Simulation summary

[LDA on r2SCAN+rVV10 geometries] tetragonal P4mm PbZr₀.₅Ti₀.₅O₃(001) slab between two Co-terminated CoAl(001) contacts held at the same potential, 17 cation planes thick, ending in PbO, ordered alloy, CsCl-type CoAl strained to fit the film, abrupt single-domain model (remark: the same calculation in HSE06 missed its lab check; sensitive to spin; a band edge may be pinned at the Fermi level): electron Schottky barrier height with polarization pointing away from the interface = 1.03 eV, n-type Schottky barrier with polarisation pointing towards the interface = 0.26 eV, p-type Schottky barrier with polarisation pointing away from the interface = 1.31 eV, Schottky barrier for holes ΦBp (P toward the contact) = 2.08 eV